First-principles data

Si dangling bond (backed by three Si) with added H near the interface of SiO2 on Si(001) (model 3), depth in Si = 0.9 Å, relative to interface 2 / HISS (remark: one site in one model; shallow levels aren't counted; a lower structure may be missing) / single stable charge state over the full range of E<sub>F</sub> in the Si gap: 0.00 e
an N vacancy near the interface of Si4O5N2 on Si(001), 3.7 Å into the amorphous Si4O5N2 from interface 2, at a site bonded to 3 Si / r²SCAN (remark: one site in one model; shallow levels aren't counted; the defect moves or rebonds away from this site) / single stable charge state over the full range of E<sub>F</sub> in the Si gap: 1 e
dangling bond on a silicon atom with two Si and one O nearest neighbors, in the vicinity of the HfO<sub>2</sub>/Si(001) interface, at a depth of 0.5 Å in Si, measured from interface 1 between its upper (001) face and HfO<sub>2</sub> / r²SCAN (remark: one site in one model; shallow levels aren't counted) / single stable charge state over the full range of E<sub>F</sub> in the Si gap: 0.00 e
O vacancy near the interface of HfO<sub>2</sub>/SiO<sub>2</sub> on the (110) surface of Si, 2.2 Å into the amorphous SiO2 from interface 2, the first interface of SiO2 with HfO2, at a site bonded to 1 Hf + 1 Si / TASK (remark: one site in one model; shallow levels aren't counted) / single stable charge state over the full range of E<sub>F</sub> in the Si gap: 0.00 e
interstitial H near the interface of Si3N4 on Si(001), 1.3 Å into the amorphous Si3N4 from interface 2, bonded to 1 N at charge +1, bonded to 1 Si at charge -1 / r²SCAN (remark: one site in one model; shallow levels aren't counted) / single stable charge state over the full range of E<sub>F</sub> in the Si gap: 1 e
Si dangling bond (backed by two Si and one O) with added OH near the interface of Al2O3 on Si(001), 0.6 Å from the bottom Al<sub>2</sub>O<sub>3</sub>/Si(001) interface (interface 2), on the Si side / HSE (remark: one site in one model; shallow levels aren't counted; a lower structure may be missing; the passivant also bonds to other atoms) / single stable charge state over the full range of E<sub>F</sub> in the Si gap: 0.00 e